First-principles data

At the PET-OMat-S (machine-learned potential) level, KNa2Au3SbP (R3m) (-0.8% biaxial strain in the (0001) plane) shows a lowest optical phonon at the zone centre (negative if imaginary) of 35.93 cm⁻¹.